Calculated properties

clean TiN (100) facet, reaction Mo(PhEt)2 → C16H19Mo* + H* (by C-H scission, on the surface's metal atoms; Mo(PhEt)2 = bis(ethylbenzene)molybdenum) at a full inhibitor layer of pyridine (bound by pyridine → C5H4N* + ½ H2; 4.5 per nm²), less one molecule per cell,, simulation cell cross-section 1.78 nm² / r2SCAN+rVV10 (remark: an unconfirmed saddle) / Bader charge on the reacting C atom in the transition state -0.33 e / Bader charge on the reacting H atom in the transition state 0.22 e
clean Cu(111), reaction Hf(OtBu)4 → C16H35HfO4* + H* (by C-H scission; Hf(OtBu)4 = tetrakis(tert-butoxo)hafnium) at a full inhibitor layer of 3-hexyne (bound by hexyne → C6H9* + ½ H2; 2.7 per nm²), simulation cell cross-section 1.48 nm² / r2SCAN+rVV10 (remark: the inhibitors move aside, over an unknown barrier) / Bader charge on the reacting C atom in the transition state -0.18 e / Bader charge on the reacting H atom in the transition state -0.14 e